Formula  Space group  Theory  Result  lab value
LiVN2  Pna21  DFT-r2SCAN  calculated Eg^dir 1.96 eV  -
Bi2O2Se  C2/m  DFT-HSE06  calculated Eg^dir 1.77 eV  -
CaY2ZrO6 (calcium yttrium zirconium oxide)  P21  DFT-HSE06  calculated Eg^dir 6.31 eV  -
As2O3  C2  r2SCAN+D4  calculated Eg^dir 4.23 eV  As2O3 (monoclinic, P21/c): band gap = 4.0 eV
Cs4FeO3 (cesium iron oxide)  P-1  r2SCAN+rVV10  calculated Eg^dir 1.56 eV  -
Ag2BaSiSe4  I-42m  DFT-HSE06  calculated Eg^dir 1.97 eV; density 5.46 g cm⁻³; energy relative to the most stable decomposition products -36 meV per atom  density = 5.631 g/cm³ (tetragonal, calculated from X-ray cell)
BeSO4  I-4  DFT-r2SCAN  calculated Eg^dir 8.08 eV  -
CsFeO2  Fd-3m  r2SCAN+U  calculated Eg^dir 3.97 eV  -
ordered Sr0.5Ca0.5F2  Pmn21  DFT-r2SCAN  calculated Eg^dir 8.29 eV  -
K2SnSe3  P-1  DFT-HSE06  calculated Eg^dir 2.63 eV  -
CsPbBr3 (cesium lead bromide)  Cmcm  DFT-r2SCAN  calculated Eg^dir 3.24 eV  -
MgGa2S4 (magnesium gallium sulfide)  P-3m1  DFT-HSE06  calculated Eg^dir 2.30 eV  -